Computed values

With OFR2, we obtain for FeRhPdZn (F-43m) a magnetic moment per atom of 1.00 Bohr magnetons per atom. With PBEsol, we obtain for the (101) Ta3IrRh2 surface (P4/mmm) (8.3 Å thick film) a vacuum work function of 4.44 eV.